DFT results

## MgB2C2 (Pnnm)
r²SCAN results
shear modulus μ: 127.2 GPa
Young's modulus: 296 GPa

## Sr2NI (R-3m)
r²SCAN results
shear modulus μ: 28 GPa
Young's modulus: 70 GPa

## lanthanum cobalt germanide LaCoGe (#129)
PBE results
shear modulus μ: 31.9 GPa
Young's modulus: 81 GPa

## La-Pd-Au-Zn compound La3Pd2Au2Zn4 (#71)
r²SCAN results
shear modulus μ: 18 GPa
Young's modulus: 50 GPa

## Rh-In-Sn compound RhInSn (#216)
r²SCAN results
shear modulus μ: 35 GPa
Young's modulus: 94 GPa

## defect chalcopyrite In2HgTe4
r2SCAN+rVV10 results
shear modulus μ: 15 GPa
Young's modulus: 38 GPa

## La-Gd-Au compound LaGd2Au2 (#55)
r²SCAN results
shear modulus μ: 18 GPa
Young's modulus: 49 GPa

## orthorhombic SiP2 (#62)
r2SCAN+rVV10 results
shear modulus μ: 25 GPa
Young's modulus: 59 GPa

## tetragonal KHF2
PBE results
shear modulus μ: 13 GPa
Young's modulus: 32 GPa

## samarium cobalt germanide SmCo2Ge2 (#139)
PBE results
shear modulus μ: 71 GPa
Young's modulus: 178 GPa

## TiCoGe (Pnma)
r²SCAN results
shear modulus μ: 74 GPa
Young's modulus: 193 GPa

## Pb2TlSbTe4 (#166)
r²SCAN results
shear modulus μ: 19.7 GPa
Young's modulus: 49 GPa

## Co3Ti3BP2 (#189)
r²SCAN results
shear modulus μ: 132 GPa
Young's modulus: 328 GPa

## Ba3BO3As (#194)
r2SCAN+rVV10 results
shear modulus μ: 31 GPa
Young's modulus: 77 GPa

## rubidium thallium lead oxide RbTlPbO2 (#14)
r2SCAN+rVV10 results
shear modulus μ: 16 GPa
Young's modulus: 42 GPa

## CuInTe2 (I-42d)
r²SCAN results
shear modulus μ: 22 GPa
Young's modulus: 57 GPa
expt.: Young's modulus = 64 GPa (chalcopyrite, ultrasound)

## barium tantalum selenide BaTa2Se4 (#25)
r2SCAN+rVV10 results
shear modulus μ: 34.6 GPa
Young's modulus: 89.4 GPa

## full-Heusler MnRh2Si
r²SCAN results
shear modulus μ: 73.7 GPa
Young's modulus: 200 GPa

## delta-WC, no spin
r²SCAN results
shear modulus μ: 297 GPa
Young's modulus: 715 GPa
expt.: WC (P-6m2): Young's modulus = 708.04 GPa (ceramic, hot-pressed); WC (hexagonal, P-6m2): shear modulus = 282 GPa

## Li-Cu-Sn compound Li2CuSn (#216)
r²SCAN results
shear modulus μ: 37 GPa
Young's modulus: 91 GPa

## sodium nickel cobalt oxide NaNi2CoO6 (#12)
r2SCAN+rVV10 results
shear modulus μ: 59 GPa
Young's modulus: 148 GPa

## iridium boride IrB (#194)
r²SCAN results
shear modulus μ: 135 GPa
Young's modulus: 357 GPa

## Hg2PdPtTe4 (P-3m1)
r²SCAN results
shear modulus μ: 10 GPa
Young's modulus: 28 GPa

## lithium ytterbium oxide LiYbO2 (#141)
r²SCAN results
shear modulus μ: 51 GPa
Young's modulus: 132 GPa

## copper magnesium scandium sulfide CuMgScS3 (#160)
r2SCAN+rVV10 results
shear modulus μ: 38 GPa
Young's modulus: 98 GPa

## NaW2O6 (Fm-3m)
r²SCAN results
shear modulus μ: 130.4 GPa
Young's modulus: 333 GPa

## La2WN2 (P4/nmm)
r²SCAN results
shear modulus μ: 60 GPa
Young's modulus: 159 GPa

## barium gold arsenide BaAuAs (#194)
r²SCAN results
shear modulus μ: 34 GPa
Young's modulus: 86 GPa

## lithium vanadium oxide LiVO3 (#64)
r2SCAN+rVV10 results
shear modulus μ: 21 GPa
Young's modulus: 57 GPa

## TlSbS2 (#14)
r²SCAN results
shear modulus μ: 11 GPa
Young's modulus: 29 GPa

## L12 FePd3 (Pm-3m)
r²SCAN results
shear modulus μ: 73 GPa
Young's modulus: 195 GPa

## NaCa4B3O9 (#40)
r²SCAN results
shear modulus μ: 45 GPa
Young's modulus: 115 GPa